Calculated properties

Crystal & Space group & Case & Method & Remark & Result \\
\hline
MoO2F adsorbed on the Mo(111) surface & - & - & rev-vdW-DF2 & this method missed its lab check on binding energies & free energy of adsorption with harmonic vibrational contributions at 200 °C and 10 Pa -5.14 eV; free energy of adsorption with harmonic vibrational contributions at 300 °C and 10 Pa -4.83 eV; free energy of adsorption with harmonic vibrational contributions at 400 °C and 10 Pa -4.53 eV \\
MoPt & Pmma & - & r2SCAN + SOC + Boltzmann transport & the same calculation in r2SCAN missed its lab check & ρa(373 K), phonon-limited 23.4 micro-ohm cm; ρb(373 K), phonon-limited 19.8 micro-ohm cm; phonon-limited electrical resistivity along c at 373 K 50.1 micro-ohm cm; directionally averaged electron-phonon resistivity at 373 K 26.5 micro-ohm cm \\
TiO2 (anatase, 8 f.u.) with Sc on 1 of the Ti sites and F on 1 of the O sites & - & lowest arrangement found, stress-free, space group Cmm2 & r2SCAN+rVV10 & not checked against measurements & O-projected weight of the valence band edge 0.95; Ti-projected weight of the conduction band edge 0.98 \\
gaseous SnH2 & - & name: tin dihydride & CCSD(T)//ωB97X-D3(BJ) & not checked against measurements & vertical ionization energy 9.02 eV; adiabatic ionization energy (AIE) with the cation as a loose complex of fragments 7.75 eV; electron affinity at the fixed neutral geometry 1.13 eV; EA_ad 1.17 eV; vertical electron detachment energy of the anion 1.15 eV \\
V_O in amorphous Ga-Zn-O (Ga:Zn = 1:2 at. ratio) & - & sample #3 (156 atoms), Fermi level at the CBM, relative to ½O2 & HSE06 (relaxed in HSE06) & a learned potential made the glass; not checked against measurements & E_form (q = +2, most stable site) 3.47 eV; E_form (q = 0, most stable site) 2.70 eV \\
m-hafnium oxide & - & Sn-vacancy pair (SnHf–VO), charge +1, spin 1/2, on the O site with 3 Hf at a mean 2.08 Å, about C1 symmetry, nucleus: O with 3 Hf at 2.14 to 2.21 Å and 1 Sn at 2.18 Å, 2.18 Å from the atom with the most spin & r2SCAN on HSE06 geometries & this charge is never the stable one; in a test radical the isotropic part was over 25% off the all-electron value & isotropic ¹⁷O HFCC -67.6 MHz; b(¹⁷O) in A∥ = a + 2b -13.8 MHz \\
Be-substituted rocksalt MgO (6 Be_Mg per 16-f.u. cell) & - & most favorable arrangement found, cell and ions relaxed, space group P1, referred to pseudo-cubic axes a ≤ b ≤ c & PBEsol & not checked against measurements; the rock-salt cell is probably only metastable; the rock-salt cell is far from its ideal form; includes local shifts around the defects & average Mg polar off-centering along a 0.220 Å; polar displacement parallel to b averaged over magnesium sites 0.216 Å; average polar displacement of Mg along c 0.094 Å; P_ionic from formal oxidation states 17.2 μC/cm2 \\
(0001) surface of β-Si3N4 with NH2 and NH coverages of 6.0 and 6.0 nm⁻² & - & Si atom (in C4H12NSi; bonded to 2 H and N, and to N of the surface) of the adsorbed product of the step N-H* + SiH2(NEt2)2 → N-SiH2(NEt2)* + HNEt2, coverage 0.67 × 10¹⁴ cm⁻² & PBEsol ΔSCF on r2SCAN+rVV10 geometries & not checked against measurements; the product may have lower forms & core-level Si 2p3/2 binding-energy shift (relative to Si bonded to 2 H and 2 N in gaseous SiH2(NEt2)2) -1.13 eV \\